{"formula": "one Hf adatom at the triangular-microfaceted B step of the Al(111) surface", "xc": "DFT-PBEsol", "remark": "the adatom is metastable, as it's lower once it enters or rearranges the surface", "E(step foot) − E(terrace) [eV]": -1.213}
{"formula": "aqueous-phase ligand exchange [Cd(C₂H₄NO₂)(H₂O)₄]⁺ + C₂H₄NO₂⁻ → [Cd(C₂H₄NO₂)₂(H₂O)₂] + 2 H₂O", "case": "ligand, in any protonation state: glycinate", "xc": "r²SCAN-D4/SMD//B3LYP-D4 with 12 explicit outer waters", "remark": "the same calculation in ωB97M-V/SMD missed its lab check; the method's mean absolute error on like measurements is 2.9 log units", "common logarithm of the equilibrium binding constant at 25 °C": 1.1}
{"formula": "a-InGaZnO (In:Ga:Zn = 1:2:1)", "case": "Ga atom (bonded to 4 O at 1.86 to 1.88 Å), defect-free, melt-quenched sample 7", "xc": "DFT (r2SCAN)", "remark": "such values missed their lab check; a learned potential made the glass", "NQCC C_Q for Ga-71 [MHz]": 13.2, "ηQ": 0.63}
{"formula": "reaction Rh(MeCp)(chd)* → Rh(cyclo[CH2CHCHCHCHCH])(MeCp)* + H* on Rh(111) precovered with 7.6 O per nm²", "case": "1.57 nm² cell, chd: 1,3-cyclohexadiene", "xc": "rev-vdW-DF2", "remark": "this method missed its lab check on clean surfaces' barriers; the layer has a lower arrangement that the search missed; the layer rearranges into a higher form than its reference, and a lower one may exist; the search may have missed a lower arrangement of the layer; it binds differently on the clean surface", "TS energy shift, covered minus clean surface, gas-referenced [eV]": 0.09}
{"formula": "clean Si(111)-2×2 with adatoms", "case": "band of the antisymmetric deformation of GeH3 bonded to Si (4 modes per cell) at the reacting site after the step Ge2H6(g) → GeH3* + GeH3* (at an adatom and the nearest rest atom (bare Si and bare Si)), 1.5 nm² cell", "xc": "DFT-PBEsol", "remark": "the product may have lower forms", "ω_harm (intensity-weighted mean) [cm-1]": 837}
{"formula": "ordered Hf₀.₅Zr₀.₅O₂", "sg": "Pc, #7", "case": "substitutional Au on the Hf site (Au(Hf)), polar orthorhombic phase, Hf and Zr in alternate (001) planes, charge 0, spin 1/2, about C1 symmetry, nucleus: O with 2 Hf at 2.04 to 2.12 Å and 1 Zr at 2.16 Å, 2.52 Å from the atom with the most spin", "xc": "DD-PBE0 on HSE06 geometries", "¹⁷O isotropic hyperfine coupling constant [MHz]": -10.2, "¹⁷O dipolar hyperfine coupling T (A∥ = a_iso + 2T) [MHz]": -9.22, "nuclear quadrupole coupling constant of ¹⁷O [MHz]": 1.41, "Voronoi spin population of the atom [electrons]": 0.054}
{"formula": "Pt(C₂H₅)F₅(ads) → Pt(C₂H₄)F₅(ads) + H(ads) on the Pt(111) surface", "xc": "harmonic transition-state theory on rev-vdW-DF2", "remark": "this method missed its lab check on barriers; further bonds break past the saddle", "log10(k1/s⁻¹), forward step, T = 200 °C": 2.9, "log10(k1/s⁻¹), forward step, T = 300 °C": 4.5, "log10(k1/s⁻¹), forward step, T = 400 °C": 5.7, "base-10 logarithm of the per-site reverse rate constant in s⁻¹ at 300 °C and unit coverages": 6.4}
{"formula": "siloxane-bridged bare (0001) termination of α-quartz SiO₂", "case": "Si atom (in C3H9Si; bonded to 3 C, and to O of the surface) of the adsorbed product of the step SiMe3(NMe2) → SiMe3* + NMe2*, coverage = 0.70/nm2", "xc": "r²SCAN on r²SCAN+rVV10 geometries", "remark": "the product may have lower forms", "net Bader charge of the silicon atom in the ground state [e]": 2.91, "Bader charge of Si with the core hole (hole charge included) [e]": 2.21, "adsorbate Bader electron gain in the core-hole state (overstates charge transfer)": 0.20}